r2SCAN meta-GGA predicts that missing N atom near the interface of an Al2O3 film on Al0.25Ga0.75N(0001) (Al2O3 on Ga-face Al0.25Ga0.75N(0001), interface 1, 4.0 Å deep in the Al0.25Ga0.75N, 2 Al + 2 Ga neighbours) (remark: one site in one model; a metastable level in HSE06; the same calculation in HSE06 missed its lab check) has an ε(+3/+2) − E_VBM, Al0.25Ga0.75N of 0.01 eV and an ε(+2/+1) − E_VBM, Al0.25Ga0.75N of 0.07 eV.